First-principles data

NbCrP (P-62m, hexagonal)
functional: r2SCAN meta-GGA
C11: 345 GPa
C12: 108 GPa
C13: 136 GPa
C33: 287 GPa
C44: 150 GPa

FeB-type MnB (Pnma, orthorhombic)
functional: r2SCAN + SOC
spin-only magnetisation: 1.46 T
experimental value: saturation moment per atom 0.96 μB (0 K)

MgPt2Cu (P4/mmm, tetragonal)
functional: r2SCAN meta-GGA
interband part of Im ε(ω) at a photon energy of 3 eV: 13
interband part of Im ε(ω) at a photon energy of 5 eV: 6.1

SrCaSi (P-62m, hexagonal)
functional: r2SCAN meta-GGA
interband part of Im ε(ω) at a photon energy of 0.5 eV: 4.2
interband part of Im ε(ω) at a photon energy of 0.75 eV: 2.9
interband part of Im ε(ω) at a photon energy of 1 eV: 1.9
interband part of Im ε(ω) at a photon energy of 1.25 eV: 4.2
interband part of Im ε(ω) at a photon energy of 1.5 eV: 12
interband part of Im ε(ω) at a photon energy of 2 eV: 21

RbCrAs2O7 (P-1, triclinic)
functional: r2SCAN+U
calculated band gap: 3.28 eV

Sc4InGeN2 (P-6m2, hexagonal)
functional: r2SCAN meta-GGA
scandium 3d density of states at the Fermi energy per eV per scandium atom: 0.67
indium 5s density of states at the Fermi energy per eV per indium atom: 0.041
indium 5p density of states at the Fermi energy per eV per indium atom: 0.27
germanium 4s density of states at the Fermi energy per eV per germanium atom: 0.012
germanium 4p density of states at the Fermi energy per eV per germanium atom: 0.18
nitrogen 2p density of states at the Fermi energy per eV per nitrogen atom: 0.022

Hg2NBr (P63/mmc)
functional: r2SCAN+rVV10
VB1–VB2 splitting: 0.08 eV

CsInPo2 (I4/mcm, tetragonal)
functional: r2SCAN shifted to the HSE06 gap + SOC
long-wavelength limit of the optical refractive index n∞: 2.92
ion-clamped dielectric constant: 8.53
real refractive index (589 nm): 3.12
birefringence in the long-wavelength limit: 0.465
Δn(589 nm): 0.833
optical absorption edge at 1 μm⁻¹ (direct transitions only): 1.26 eV